First-principles data

r2SCAN gives BaPaNbO6 (P-31c) an effective mass of electrons in the (001) plane of 5.7 m₀ and a m_e* along c of 34 m₀. r2SCAN+rVV10 gives C12H9ClN2O4 (P-1) a m_e* at 2° from a of 0.87 m₀, an effective electron mass at 21° to the [01−1] direction of 9.2 m₀ and an effective electron mass at 13° to the [1−1−1] direction of 17 m₀.